DFT results

1. lithium scandium nickel silicide LiScNiSi [F4̄3m], under biaxial strain of +2.4% in the (001) plane, other dimensions fixed: BLYP strain energy 11.22 meV per atom, avg. in-plane stress (+ = tension) 5.182 GPa
2. silver mercury indium sulfide AgHg₂InS₄ [I4̄2m], +3% [001] uniaxial strain, lateral dimensions fixed: PBEsol strain energy 4.917 meV per atom, uniaxial stress (+ tensile, − compressive) 2.104 GPa
3. AlAs₂Ga₂P [I4̄m2], uniaxial strain ∥ [100]: +3%: SevenNet-l3i5 (machine-learned potential) strain energy 5.654 meV per atom, uniaxial stress (+ tensile, − compressive) 2.699 GPa
4. layered lithium niobite, under biaxial strain of +2.4% in the (112̄0) plane: PBEsol strain energy 10.78 meV per atom, avg. in-plane stress (+ = tension) 7.783 GPa
5. indium gallium nitride InGa₃N₄ [P4̄3m], uniaxial strain ∥ [110]: +1%: GFN1-xTB (tight binding) strain energy 0.525 meV per atom, uniaxial stress (+ tensile, − compressive) 1.212 GPa
6. AlAsGa₆Sb₆ [Imm2], +1% [100] uniaxial strain, lateral dimensions fixed: r2SCAN strain energy 0.950 meV per atom, uniaxial stress (+ tensile, − compressive) 1.077 GPa
7. ruthenium germanide RuGe₂ [C2/m], uniaxial strain ∥ [100]: -1%: PET-MAD-S 1.6 (machine-learned potential) strain energy 1.188 meV per atom, uniaxial stress (+ tensile, − compressive) -2.540 GPa
8. Cu3Au-type Pd₃Sn, under biaxial strain of +1.5% in the (111) plane, other dimensions fixed: PBEsol strain energy 8.567 meV per atom, avg. in-plane stress (+ = tension) 5.614 GPa
9. Al₂SSi [I4̄2d], uniaxial strain ∥ [100]: -2%: PET-MAD-S 1.6 (machine-learned potential) strain energy 1.518 meV per atom, uniaxial stress (+ tensile, − compressive) -1.071 GPa
10. GeSi₃ [Pmma], uniaxial strain ∥ [100]: +2%: r2SCAN strain energy 4.094 meV per atom, uniaxial stress (+ tensile, − compressive) 3.199 GPa
11. InGa2AlSb4 [I-4], +3% uniaxial strain along [110], other dimensions held: r2SCAN+SOC strain energy 7.840 meV per atom, uniaxial stress (+ tensile, − compressive) 2.670 GPa
12. RbK2NaBr4 [P2/m], -1.5% biaxial strain in the (001) plane: PBEsol strain energy 1.077 meV per atom, avg. in-plane stress (+ = tension) -0.341 GPa